Within r2SCAN+rVV10, PtSbTe [Pmn21, No. 31] is found to have an E_form of -0.4 eV atom⁻¹.